Computed values

Formula & Space group & System & Functional & Remark & Result \\
\hline
tetragonal SrPdAl3 & I4mm & - & HSEsol & - & calculated bandgap 0.0 eV \\
TiSi2-type RuAl2 & - & Fe_Al defect, 1 in 32 & r2SCAN+rVV10 & - & total spin magnetic moment of the cell 4.926 μB; maximum atom-resolved spin moment 3.386 μB \\
monoclinic Ti2SSe2Te & Pm & - & r2SCAN+D3(BJ) & - & mean density of states in a window of roughly ±0.4 eV centred on E_F 0.318 states/eV per atom \\
Ag2Al & P4/nmm & (100) surface, 7.1 Å film & WC & doubtful: it includes the strain energy of another functional's geometry & surface energy 1.1 J/m^2 \\